[r2SCAN+SOC] CaLa2Si2 [P4/mbm], neutral B interstitial, 30-atom cell: N(E) within ~0.4 eV of E_F = 0.425 states/eV per atom
[HSE06] Ti6TaSiC4 [P-6m2], niobium replacing tantalum, 1 out of 4: N(E) within ~0.4 eV of E_F = 0.360 states/eV per atom